{"formula": "ordered Sr0.5Ca0.5AgBi", "sg": "P-3m1, No. 164", "xc": "HSE06", "computed energy band gap [eV]": 0.0}
{"formula": "C2H18CdN2O12S2", "sg": "P-1", "xc": "HSE06", "computed lowest direct bandgap [eV]": 6.84, "computed energy gap including spin-orbit interaction [eV]": 6.71}
{"formula": "WMn4Ru intermetallic", "sg": "F-43m, No. 216", "xc": "r2SCAN", "closest Mn–Mn contact distance [Å]": 2.36, "shortest Mn–Ru bond length [Å]": 2.78, "shortest W–Mn bond length [Å]": 2.78}
{"formula": "titanium vanadium oxide (TiV2O6)", "sg": "C2/m, No. 12", "xc": "r2SCAN+U shifted to the HSE06 gap", "computed onset–gap separation (E_onset − E_gap) [eV]": 0.04, "lowest photon energy with direct absorption coefficient α_dir ≥ 10 μm⁻¹ [eV]": 2.33, "direct absorption coefficient at 589 nm [per μm]": 0.00, "ideal solar cell efficiency for a 0.5 μm thick absorber with direct absorption only [%]": 16.7}
{"formula": "SrScAl4", "sg": "F-43m", "xc": "r2SCAN", "modulus of rigidity [GPa]": 45.2, "Young's modulus of elasticity [GPa]": 111, "Poisson's ratio": 0.23, "calculated density [g/cm^3]": 3.23, "bulk modulus −V(∂P/∂V) [GPa]": 69.2, "universal anisotropy index A^U": 0.01}
{"formula": "Na8AmSi6O18", "sg": "R-3m", "xc": "r2SCAN", "oxygen 2p occupation number per atom": 5.2, "VBM-referenced center of mass of the occupied O 2p partial DOS [eV]": -3.17}
{"formula": "KGd2CuMo4O16", "sg": "C2/c, No. 15", "xc": "HSE06", "computed lowest direct bandgap [eV]": 2.11}
{"formula": "palladium platinum germanide (Pd5Pt4Ge4)", "sg": "I4/m, No. 87", "xc": "r2SCAN", "real part of the dielectric function at 633 nm": -2.9, "imaginary part of the dielectric function at 633 nm": 19}